First-principles data

r²SCAN molecular dynamics gives the recoil ejection of H from the surface of bare p(2×2) buckled-dimer (100) surface of silicon modified by adding 1.7 HBr per square nanometer (H atom 0.64 Å below the topmost atom, with 1 H-Si bond to the surface, 3.7 eV recoil along the outward surface normal, 1.18 nm² cell, 0 K, single trajectory) a normal component of the H kinetic energy after 2.14 fs of 2.59 eV, a normal component of the H kinetic energy after 4.96 fs of 1.15 eV, a normal component of the H kinetic energy after 9.24 fs of 0.50 eV and a normal component of the H kinetic energy after 15.34 fs of 0.24 eV.